* NaLiTa2O6 [R32]: DFT-PBE formation energy from the elements -2.6 eV per atom
* orthorhombic WTi3O8 [C222]: DFT-PBE formation energy from the elements -2.7 eV per atom